Calculations on a (11-20)-oriented film of ScInS2 (about 7 Å thick (on the ordered crystal's own axes), with Se for the outermost S) with r2SCAN meta-GGA yield a calculated E_gap of 1.3 eV.
Calculations on Sc2InN [Cmcm] with BLYP yield a calculated E_gap of 0.0 eV.
Calculations on the (110) face of LaYPt2 [Amm2, #38] (10.2 Å film) with r2SCAN meta-GGA yield a calculated E_gap of 0.0 eV.
Calculations on the (101) face of Fe5Co3Pd2 [P4/mmm, #123] (8.1 Å film) with HSE06 hybrid DFT yield a calculated E_gap of 0.0 eV.
With HSE06 hybrid DFT, we obtain for the (100) surface of Cs2YbCl4 [I4/mmm] (5.3 Å film) (remark: doubtful) a calculated E_gap of 2.8 eV.
With HISS, we obtain for a (001)-oriented film of MnGaSn (about 12 Å thick, with Zn for the outermost Sn) a calculated E_gap of 0.0 eV.
Calculations on the (100) surface of Sr2NiO3Cl [P4/nmm] (3.8 Å film) with HSE06 hybrid DFT (remark: doubtful) yield a calculated E_gap of 1.0 eV.
Calculations on the (001) face of CoPd2Ni5 [Immm, #71] (15.0 Å film) with DFT (PBEsol) yield a calculated E_gap of 0.0 eV.
Calculations on the (001) face of CaRhSn2 [Cmcm, #63] (14.9 Å film) with HSE06 hybrid DFT yield a calculated E_gap of 0.0 eV.
Calculations on the (110) face of ZrAuIn [F-43m, #216] (11.3 Å film) with DFT (PBEsol) yield a calculated E_gap of 0.0 eV.
Calculations on AgZnCdGaTe4 [Pm, #6] with DFT (PBEsol) yield a calculated E_gap of 0.0 eV.
Calculations on Sr4TaSbN2O6 [Amm2] with PBE0-1/3 yield a calculated E_gap of 5.4 eV.
Calculations on the (010) surface of Ca3Zn2As4 [C2/m] (8.2 Å film) with HSE06 hybrid DFT yield a calculated E_gap of 0.3 eV.
With HSE06 hybrid DFT, we obtain for the (11-20) face of Zr2B [R3m, #160] (4.8 Å film) a calculated E_gap of 0.0 eV.
Calculations on Mg2Pb2TeSSe2 [P-1] with LMBJ yield a calculated E_gap of 1.4 eV.
With DFT (PBEsol), we obtain for a (100)-oriented film of Sc2Te (about 8 Å thick, with Hf for the outermost Sc) a calculated E_gap of 0.0 eV.
With r2SCAN meta-GGA, we obtain for the (10-10) surface of HCoO2 [R-3m] (5.8 Å film) a calculated E_gap of 0.0 eV.
Calculations on the (100) face of MgTaGe [P4/nmm, #129] (11.9 Å film) with HSE06 hybrid DFT yield a calculated E_gap of 0.0 eV.
With r2SCAN meta-GGA, we obtain for Ni5Al3 [Cmmm, #65] a calculated E_gap of 0.0 eV.
With HSE06 hybrid DFT, we obtain for ordered K0.5Na0.5NbS3 [Cm, #8] a calculated E_gap of 0.3 eV.
With r²SCAN+SOC, we obtain for the (100) surface of Sc2SbBi [Pbcm] (8.3 Å film) a calculated E_gap of 0.0 eV.
Calculations on Heusler ScCu2Ga [Fm-3m, #225] with HISS yield a calculated E_gap of 0.0 eV.
Calculations on the (010) face of Cs2Ge3Te5 [C2/m, #12] (4.3 Å film) with r2SCAN meta-GGA yield a calculated E_gap of 0.8 eV.
With GW (G0W0@r²SCAN), we obtain for Sr2OsH6 [Fm-3m, #225] a calculated E_gap of 4.0 eV.